Within r²SCAN+rVV10, RbYTe2 (P6_3/mmc, #194) is found to have an electron density of states mass of 1.3 m_e, an effective density of conduction states at 300 K of 3.9e+19 per cm³, a distance to the next conduction band of 0.17 eV, a hole mass of 0.64 m_e, a hole density of states mass of 1.9 m_e and an effective density of valence states at 300 K of 6.7e+19 per cm³.
Sr6Bi2Al12O27 (R3, #146) was studied in r2SCAN, where its electron density of states mass equals 2.9 m_e, its effective density of conduction states at 300 K equals 1.2e+20 per cm³, its distance to the next conduction band equals 0.01 eV, its hole mass equals 11 m_e, its hole density of states mass equals 10 m_e and its effective density of valence states at 300 K equals 8e+20 per cm³.
KCr5Se8 (C2/m, #12) was studied in r2SCAN, where its electron density of states mass equals 2.1 m_e, its effective density of conduction states at 300 K equals 7.7e+19 per cm³, its distance to the next conduction band of its spin equals 0.07 eV, its distance to the conduction bottom of the other spin equals 0.68 eV, its hole mass equals 1.3 m_e and its hole density of states mass equals 1.9 m_e.
MgFe2O5 (Cmcm, #63) was studied in r²SCAN+U, where its electron density of states mass equals 3.1 m_e, its effective density of conduction states at 300 K equals 1.3e+20 per cm³, its distance to the next conduction band of its spin equals 0.00 eV, its hole mass equals 1.6 m_e, its hole density of states mass equals 4.2 m_e and its effective density of valence states at 300 K equals 2.2e+20 per cm³.